Task: estimate the transition-state theory on r²SCAN+rVV10 (no better than guessing on published processes) result for the initial uptake of HfCl4 after the inhibitor acetic acid (100 Pa; a layer with a one-molecule gap in each cell wherever it stays) on disordered RuO2 layer on Ru(0001), with 3.8 OH per nm² (a model of ruthenium's native oxide) versus amorphous SiO2 with 4.1 OH per nm² (10 Pa precursor partial pressure) (remark: this method missed its lab check on sticking probabilities; first steps on ideal surfaces, not a film's selectivity; one patch of a glass that a learned potential made; the slab has a lower form; this approach missed its lab check on selectivity; uptake on SiO2 may be too low; uptake on oxidised Ru is rough).
Answer: log10 of the uptake rate on oxidised Ru over that on SiO2 (150 °C) 0.0 and log10 of the uptake rate on oxidised Ru over that on SiO2 (250 °C) 0.2